Calculated properties

Task: estimate the r2SCAN+rVV10 result for Bi2Mg2Ba (P-3m1).
Answer: isochoric specific heat at 298 K 0.199 J/(g K)

Task: estimate the DFT-r2SCAN result for TiC2O6 (P21/c).
Answer: isochoric specific heat at 298 K 0.785 J/(g K)

Q: What does r2SCAN+rVV10 give for ordered Hg0.5Cd0.5S (I-42d)?
A: The isochoric specific heat at 298 K is 0.247 J/(g K).

Task: estimate the DFT-r2SCAN result for Ti2PbO6 (C2/m).
Answer: isochoric specific heat at 298 K 0.429 J/(g K)

Task: estimate the DFT-r2SCAN result for half-Heusler NiTbSb.
Answer: isochoric specific heat at 298 K 0.212 J/(g K)

Q: What does DFT-r2SCAN give for ordered AuGaSe1.5S0.5 (C2)?
A: The isochoric specific heat at 298 K is 0.235 J/(g K).

Task: estimate the r2SCAN+rVV10 result for InZnAsTe (R3m).
Answer: isochoric specific heat at 298 K 0.249 J/(g K)

Q: What does DFT-r2SCAN give for ThB4O8 (C2/c)?
A: The isochoric specific heat at 298 K is 0.418 J/(g K).

Task: estimate the DFT-r2SCAN result for Mg2GaVO6 (R3).
Answer: isochoric specific heat at 298 K 0.683 J/(g K)

Task: estimate the r2SCAN+rVV10 result for CdTlBr3 (Pnma).
Answer: isochoric specific heat at 298 K 0.220 J/(g K)

Q: What does r2SCAN+rVV10 give for PdSiSeS2 (C2/m)?
A: The isochoric specific heat at 298 K is 0.389 J/(g K).

Task: estimate the DFT-r2SCAN result for Na3LiPb2O6 (C2/m).
Answer: isochoric specific heat at 298 K 0.431 J/(g K)